Computed values

At the PBEsol level, polar orthorhombic (Pca21) ZrO2 with Zn on 3.12% of the cation sites and Mo on 3.12% of the cation sites (stress-free, one quasi-random Zr30ZnMoO64 cell) (remark: not checked against measurements) shows a BH of 190 GPa and a shear modulus G (VRH) of 95 GPa.

According to r2SCAN+rVV10, monoclinic (P21/c) Hf0.5Zr0.5O2 with La on 6.25% of the cation sites, compensating vacancies on 1.56% of the O sites and uncompensated vacancies on 1.56% of the O sites (stress-free, one quasi-random Hf15Zr15La2O62 cell) (remark: not checked against measurements; the gap is narrow, which makes responses unsure) has a BH of 162 GPa and a shear modulus G (VRH) of 90 GPa.

According to PBEsol, polar o-ZrO2 with 9.38% of the cations replaced by Ni and 4.69% of the O sites left vacant as compensation (fully relaxed Zr29Ni3O61 supercell, one special quasi-random structure) (remark: not checked against measurements) has a BH of 163 GPa and a shear modulus G (VRH) of 70 GPa.

According to PBEsol, Pca2₁ HfO2 with 6.25% Ce on the cation sites (fully relaxed Hf30Ce2O64 supercell, one special quasi-random structure) (remark: not checked against measurements) has a BH of 217 GPa and a shear modulus G (VRH) of 108 GPa.

At the PBEsol level, cation-codoped polar orthorhombic ZrO2 containing Al (12.5% of cation sites) and Nb (12.5% of cation sites) (fully relaxed Zr24Al4Nb4O64 supercell, one special quasi-random structure) (remark: not checked against measurements; uncertain, as one strain is very soft) shows a BH of 155 GPa and a shear modulus G (VRH) of 77 GPa.

At the r2SCAN+rVV10 level, monoclinic (P21/c) HfO2 with In on 6.25% of the cation sites and Nb on 6.25% of the cation sites (stress-free, one quasi-random Hf28In2Nb2O64 cell) (remark: not checked against measurements) shows a BH of 184 GPa and a shear modulus G (VRH) of 99 GPa.

According to LDA, cation-codoped polar orthorhombic ZrO2 containing Sc (3.12% of cation sites) and V (3.12% of cation sites) (fully relaxed Zr30ScVO64 supercell, one special quasi-random structure) (remark: not checked against measurements) has a BH of 208 GPa and a shear modulus G (VRH) of 102 GPa.

At the HSE06 level, polar orthorhombic (space group No. 29) ZrO2 with Y on 6.25% of cation sites, compensating V_O on 1.56% and uncompensated V_O on 3.12% of O sites (fully relaxed Zr30Y2O61 supercell, one special quasi-random structure) (remark: not checked against measurements) shows a BH of 197 GPa and a shear modulus G (VRH) of 97 GPa.